the aqueous cleavage of the Si-O bond of Si(OH)F2-OSiH3 (a cluster model of SiO2) by F⁻, 3 further explicit waters, etchant at 1 mol/L, associative path by DLPNO-CCSD(T)/CBS//B3LYP-D4 plus ωB97M-V/SMD solvation (remark: this method missed its lab check) → Gibbs energy change ΔG for forming the prereaction complex from the separated reactants at 25 °C 15.4 kJ/mol, G(first intermediate, adduct) − G(separated reactants) at 25 °C -11.7 kJ/mol, free energy of the second transition state (formation of the Si–O bond) relative to the isolated reactants at 25 °C 18.2 kJ/mol, second-intermediate free energy referenced to the free reactants (adduct, 25 °C) 22.9 kJ/mol, TS3 Gibbs energy vs. free reactants (2 H transfers, 25 °C) 69.7 kJ/mol, Int3 adduct free energy vs. free reactants (25 °C) 45.0 kJ/mol
polar orthorhombic (Pca21) Hf0.5Zr0.5O2 with Gd on 12.5% of the cation sites and compensating vacancies on 3.12% of the O sites, stress-free, one quasi-random Hf14Zr14Gd4O62 cell by r2SCAN+rVV10 → mean BEC of Gd 4.01 e, mean BEC of Hf 5.17 e, mean BEC of Zr 5.28 e, mean BEC of O -2.62 e
rock salt ZnO with Mg on 58.3% of the cation sites, stress-free, one quasi-random Mg28Zn20O48 cell by DFT-LDA (remark: the same calculation in r2SCAN+rVV10 missed its lab check) → energy difference from the wurtzite phase, E − E_wurtzite -75.2 meV per formula unit
hydroxylated monoclinic ZrO2(-111), with 4.5 bridging OH per nm², C atom (in C9H24HfN3; bonded to 3 H and C; one of 3 alike) of the adsorbed product of the step O-H* + Hf(NEtMe)4 → O-Hf(NEtMe)3* + HNEtMe, coverage 0.75 per nm² by r2SCAN ΔSCF on r2SCAN+rVV10 geometries (remark: its lab check passed, but had no case like this; the product may have lower forms) → C 1s binding energy (referenced to the vacuum level of the adsorbate-free surface, calibrated to one measured line) 289.53 eV
perovskite-type SrTiO3 in which yttrium replaces 3 of the strontium atoms and aluminum replaces 3 of the titanium atoms in 8 formula units, single stress-free SQS cell, P1 by r2SCAN+rVV10 (remark: not checked against measurements) → average Sr bond length 2.647 Å, shortest Sr bond length 2.437 Å, Sr effective coordination number 10.0, largest Sr displacement magnitude u_max from ideal positions 0.18 Å, average Y bond length 2.450 Å, shortest Y bond length 2.317 Å
Si(100)-(2×1) slab fully H-capped at the dimers, one H per dimer atom, etch step (*Si)2SiF2 + H2O(g) → (*Si)SiF2(OH) + *SiH (H2O breaking the Si-Si back bond; once the site has reacted with 1 HF), simulation cell with a 1.18 nm² cross-section parallel to the surface by rev-vdW-DF2//r2SCAN+rVV10 (remark: r2SCAN+rVV10 missed its lab check on barriers) → activation barrier relative to the adsorbed state 1.21 eV, transition state energy with respect to the separated reactants 1.01 eV, Eb,rev 1.74 eV, largest cumulative energy rise between any state and a later one on the reaction pathway 1.21 eV
F-doped amorphous In-Ga-O (one F_O, In:Ga = 2:1), O site with bonds to Ga (1.87, 1.92 Å) and In (2.24 Å) before defect formation, εF at the CBM, μ = ½E(F2) and ½E(O2) by HSE06 hybrid DFT (remark: a learned potential made the glass; not checked against measurements; one site in one model; may include the glass's own relaxation; includes a lasting rearrangement of the glass) → ΔEf (charge -1) 0.05 eV
gas-phase reaction ReF6 + H2O → ReF5(OH) + HF by PBE0-D3(BJ) (remark: not checked against measurements; spin-orbit coupling is treated only roughly; the barrier from the reactants' complex may be much higher) → single-step enthalpy of the transition state relative to separated reactants at 298 K 62.5 kJ/mol, activation entropy ΔS‡ at 298 K and 1 bar, elementary step, referenced to the isolated reactants -146 J/(mol K)
gas-phase dissociative ionization e⁻ + Hdmae → (CH3)2NCH2CH2 + OH⁺ + 2 e⁻, parent molecule: 2-dimethylaminoethanol by B2GP-PLYP-D3(BJ)//ωB97X-D3(BJ) (remark: this method's mean absolute error is over its lab check's limit) → thermodynamic threshold energy at 0 K 16.90 eV
Zn-Ti co-doped wurtzite AlN with 8.33% Zn and 8.33% Ti on the cation sites, film orientation (0001), -1% biaxial strain, single quasi-random Al40Zn4Ti4N48 supercell, mono-domain by DFT-LDA (remark: the same calculation in r2SCAN+rVV10 missed its lab check) → effective thin-film piezoelectric coefficient d33,f (substrate-clamped, along the surface normal) 4.80 pm/V
Zn-Ta co-doped wurtzite GaN with 33.3% Zn and 16.7% Ta on the cation sites, no applied stress, one SQS realization with cell contents Ga24Zn16Ta8N48 by HSE06 hybrid DFT (remark: not checked against measurements) → longitudinal acoustic velocity along c (open circuit) 6.10 km/s
Ce-alloyed polar Pca2₁ Hf0.5Zr0.5O2 with Ce on 18.8% of cation sites, zero stress, single Hf13Zr13Ce6O64 SQS, homogeneous polarization switching via Pbcm, O ions crossing the cation planes by r2SCAN+rVV10 (remark: this method missed its lab check; real films switch at far lower fields) → intrinsic Ec from the steepest slope of the path (forward) 13.2 MV/cm, Ec (intrinsic, max. path slope, backward) 13.0 MV/cm
polar orthorhombic (Pca21) ZrO2 with Pb on 9.38% of the cation sites and compensating vacancies on 4.69% of the O sites, stress-free, one quasi-random Zr29Pb3O61 cell, uniform polarization reversal with oxygen crossing the cation planes, through Pbcm by DFT (PBEsol) (remark: the same calculation in r2SCAN+rVV10 missed its lab check; real films switch at far lower fields) → intrinsic Ec from the steepest slope of the path (forward) 12.9 MV/cm, Ec (intrinsic, max. path slope, backward) 14.2 MV/cm
the transition state of the gas-phase abstraction NbBr5 + H → NbBr4 + HBr, doublet path by ωB97X-D3(BJ) → distance between the Nb and Br atoms of the bond being broken 2.46 Å, Mayer bond order of the breaking Nb–Br bond 1.09, d(H–Br) of the forming bond 2.29 Å, MBO of the forming H–Br bond 0.10
gamma-CuCl by rev-vdW-DF2 (remark: not checked against measurements; has imaginary modes) → formation energy from the elements -0.5 eV/atom; vs lab value: formation enthalpy = -137.2 kJ/mol
gas-phase reaction ZrCp(OMe)3 → ZrCp(OMe)2 + OMe by PBE0-D3(BJ) → Zr-O bond distance to the departing ligand in the reactant complex 1.936 Å, Σ(Wiberg-Mayer bond orders) to the leaving ligand 0.96, relaxed stretching force constant of the bond being broken 325 N/m, Bader fragment charge of the leaving ligand before dissociation -0.66 e, electronic dissociation energy with fragments kept at their geometries in the reactant 476 kJ/mol
gas-phase ion-pair formation e⁻ + SnF4(SMe2) → SnF4⁻ + Me2S⁺ + e⁻ by B2GP-PLYP-D3(BJ)//ωB97X-D3(BJ) (remark: not checked against measurements) → thermodynamic threshold energy at 0 K 7.09 eV
Co–Ru pair (neutral atoms, isolated), lowest electronic state found, unrestricted calculation by scalar-relativistic r2SCAN → 2M_S at R = 1.3 Å 1, 2M_S at R = 1.4 Å 1, 2M_S at R = 1.5 Å 3, 2M_S at R = 1.6 Å 3, 2M_S at R = 1.8 Å 5, 2M_S at R = 2 Å 5
the CsCl-type RuAl(110) / C11b MoSi2(110) junction, listed from the bottom up, matched at 11:8 surface cells, strained by up to 2.1%, each crystal's close-packed rows turned from the last one's by 13° by DFT (PBEsol) (remark: the same calculation in r2SCAN missed its lab check; an idealized interface) → work of adhesion of MoSi2 on RuAl 3.93 J/m²
InAs (F-43m) with Si on 6.25% of the In sites (1.1×10²¹ cm⁻³), periodic array of neutral dopants, at the undoped r2SCAN+rVV10 lattice, no spin-orbit coupling by TASK on r2SCAN geometries (remark: the same calculation in HSE06 missed its lab check; the sampled k-points may miss some valleys) → height of the Fermi level above the valence band top 1.901 eV, increase in the optical gap ΔEg,opt 1.385 eV, electron effective mass from the plasma frequency 0.281 m_0, bare plasma energy 2.34 eV
the reaction RuO(C2H5)F3* → RuO(C2H4)F3* + H* on Ru(0001) by RPBE//rev-vdW-DF2 (remark: this method puts whole depositions too far uphill) → reaction energy for separately adsorbed reactants and products 0.09 eV
SrTiO3 (perovskite, 4 f.u. cell, 1 Zr in place of Ti), (111) film, +2% epitaxial strain, P1 phase, pseudocubic setting a ≤ b ≤ c by PBEsol on r2SCAN+rVV10 geometries (remark: not checked against measurements; for one orientation of the dopants) → average titanium Born charge along a 6.27 e, average Born effective charge of Ti along the b axis 6.35 e, mean Ti Born charge Z* parallel to the c axis 6.00 e, average oxygen Born charge along a -2.95 e, average Born effective charge of O along the b axis -2.97 e, mean O Born charge Z* parallel to the c axis -2.90 e
an isolated pair of neutral Cr and Y atoms, lowest electronic state found, relative to the separate atoms by scalar-relativistic Hartree-Fock (remark: not checked against measurements) → interatomic potential energy U(r) at r = 0.25 Å 9702.9 eV, interatomic potential energy U(r) at r = 0.3 Å 6440.1 eV, interatomic potential energy U(r) at r = 0.35 Å 4324.4 eV, interatomic potential energy U(r) at r = 0.4 Å 2977.5 eV, interatomic potential energy U(r) at r = 0.45 Å 2134.6 eV, interatomic potential energy U(r) at r = 0.5 Å 1573.6 eV
Mo(HN(CH3)2)(N(CH3)2)(NH2) adsorbed on Mo/N-terminated β-Mo2N(001) by optB88-vdW//rev-vdW-DF2 (remark: the same calculation in rev-vdW-DF2 missed its lab check) → ΔE_form (ref. Mo(s), CH4(g), NH3(g), H2(g)) 0.64 eV